Computed values

Ru in Fm-3m, (110) surface, 5.3 Å film
functional: GGA-PBE
E_vac − EF: 4.64 eV
measured: Ru (P63/mmc): work function 4.8 eV (polycrystal, preferred literature value)